According to HISS, a water impurity in amorphous InGaZnO₄ (one extra H2O, in molecular form or as two OH groups) (at a site beside a void where it rests at charge 0 as two hydroxyls, with O bonded to Ga at 1.96 Å, Zn at 2.12 Å, In at 2.40 Å, and O bonded to Ga at 1.98 Å, Zn at 1.99 Å) (remark: a learned potential made the glass; not checked against measurements, and a related check on crystals missed; one site in one model) has an energy as two hydroxyls less that as the whole molecule of -0.53 eV.